crystal, symmetry, method, remark, lowest directional κL at 300 K (vdW-corrected r²SCAN+U) [W/m-K], r2SCAN+U+vdW anisotropy of κ_lat at 300 K (max/min over directions), r2SCAN+U+rVV10 mean lattice thermal conductivity κl at 300 K [W/m-K]
HfVCl6, P-31c, Boltzmann equation in r2SCAN+U+rVV10, without scattering by spins, 0.75, 4.09, 2.29
α-CuV2O6, P-1, Boltzmann equation in r2SCAN+U+rVV10, without scattering by spins, 3.33, 2.33, 5.62